First-principles data

CF_ad → Cad + F_ad on the (110) surface of Mo
functional: optB88-vdW//rev-vdW-DF2
remark: not checked against measurements
reaction energy relative to isolated adsorbed species, without coadsorbate interactions: -1.52 eV

HfF4 (100), reaction HfH* + 3 F* → Hf vacancy + HfHF3(g) at a top Hf atom (originally bonded to 6 F), 1.52 nm² cell
functional: RPBE//r2SCAN+rVV10
remark: not checked against measurements
E_des of the etch product: 0.85 eV

amorphous MgSiO3, reaction Si-O + H2O → Si-OH + H-O of one molecule with one Si-O bond, at one 1.62 Å bond picked as typical, with the attacked Si bonded to 4 O, and the leaving O to 1 Si and 2 Mg at angles of 98° and 130° to the bond
functional: rev-vdW-DF2 on r2SCAN+rVV10 geometries
remark: the same calculation in r2SCAN+rVV10 missed its lab check on reaction energies; a learned potential made the glass; other bonds change too; the search is unsure in glasses with a metal; the attacked bond doesn't fully break
ΔEr with respect to the isolated gas molecule and the empty glass host (exothermic if < 0): 0.46 eV

non-crystalline Ga-Zn oxide of metal composition Ga:Zn = 2:1, O atom (neighbours Ga at 1.85 Å (which has 4 O), Ga at 1.92 Å (4 O), Ga at 1.96 Å (5 O); 2.21 Å from the defect) at an O vacancy (charge +2; the missing O was bonded to 3 Ga; nearest metals Ga at 2.0 Å, Ga at 2.2 Å, Ga at 2.4 Å, Zn at 3.1 Å and Ga at 3.1 Å)
functional: r2SCAN ΔSCF
remark: not checked against measurements; a learned potential made the glass; without the cell's charged background, about 0.2 eV higher per unit of positive charge
ΔBE(O 1s) relative to the O mean in the defect-free film: 1.05 eV

amorphous InGaZnO4 (a-InGaZnO4), Zn atom (bonded to 5 O; 2.44 Å from the defect) at interstitial H (charge +1; as a hydroxyl; nearest metals Zn at 2.4 Å, Zn at 2.5 Å, Zn at 2.5 Å, In at 2.7 Å and Ga at 2.9 Å)
functional: r2SCAN meta-GGA
remark: such values missed their lab check; a learned potential made the glass
zinc-67 quadrupolar coupling C_Q: 23.8 MHz
EFG asymmetry parameter η: 0.27

Zr-O bond-breaking reaction in wet etching of Zr silicate by aqueous H3PO4 (cluster model Zr(OH)3-OSi(OH)3), 3 further explicit waters, etchant at 1 mol/L, a path on which the metal first binds the new group
functional: ωB97M-V/SMD//B3LYP-D4
remark: this method missed its lab check; in ωB97M-V/SMD it lies below a neighboring minimum, so is no barrier from that side; includes the metal's uptake of water; the metal may hold too few waters; forms with a further bridge, which can be much lower, were left out
Gibbs free energy of TS2 (2 H transfers) relative to the separated reactants at 25 °C: -47.5 kJ/mol

rutile SnO2 [P42/mnm], interstitial Ru
functional: DD-RSH-CAM
remark: a lower state may be missing; less sure for a partly filled d or f shell; the host's gap may be too wide; this method missed its lab check
transition level (+4/+3) above Ev: 1.61 eV
transition level (+4/+3) below Ec: 2.53 eV
triple donor level (+3/+2) above Ev: 2.78 eV
triple donor level (+3/+2) below Ec: 1.36 eV

α-quartz SiO2 [P3221], Zr-vacancy pair (Zr_Si–V_Si), charge -1, spin 1/2, about C1 symmetry, nucleus: Zr with 6 O at 1.96 to 2.42 Å, part of the defect, 2.42 Å from the atom with the most spin
functional: r2SCAN on HSE06 geometries
⁹¹Zr quadrupole coupling constant CQ: -59.9 MHz
Voronoi atomic spin population ρ: -0.005 electrons